First-principles data

r²SCAN+rVV10 predicts that the etch step (*O)3Si(CH3) + HCl(g) → (*O)3SiCl + CH4(g) (HCl replacing CH3) on α-cristobalite SiO2(101) with 4.9 Si-CH3 per nm² (1.63 nm² cell) (remark: charges from the smooth valence density) has a Bader charge of the reacting Si atom at the transition state of 3.16 e, a Bader charge of the reacting C atom at the transition state of -0.53 e, a Bader charge of the reacting Cl atom at the transition state of -0.70 e and a Bader charge of the reacting H atom at the transition state of 0.11 e. r²SCAN+rVV10 gives the etch step (*N)2(*NH)SiF + NH3(g) → (*N)2SiF(NH2)···*NH2 (NH3 adding across the Si-N back bond (to *NH)) on (0001) face of beta-Si3N4 carrying 6.0 NH2 and 6.0 NH groups per square nanometer (1.50 nm² cell) (remark: charges from the smooth valence density) a Bader charge of the reacting Si atom at the transition state of 3.12 e and a Bader charge of the reacting H atom at the transition state of 0.52 e. r²SCAN+rVV10 gives the reaction C2H5* → H* + C2H4(g) (β-hydride elimination; the group's β H atom goes to the Si atom that bore the alkyl) at two bonded surface atoms (Si-C2H5 and C-H) on otherwise hydrogen-covered 4H-SiC(11-20) (1.07 nm² cell) a Bader charge of the reacting Si atom at the transition state of 2.80 e and a Bader charge of the reacting H atom at the transition state of -0.41 e. r²SCAN+rVV10 gives the reaction SiH3(NiPr2) → SiH2(NiPr2)* + H* (SiH3(NiPr2) = (diisopropylamino)silane) at a full inhibitor layer of butanethiol (bound by BuSH → C4H9* + S* + ½ H2; 2.7 per nm²) on bare W(110) (1.48 nm² cell) (remark: the inhibitors move aside, over an unknown barrier) a Bader charge of the reacting Si atom at the transition state of 1.51 e and a Bader charge of the reacting H atom at the transition state of -0.40 e.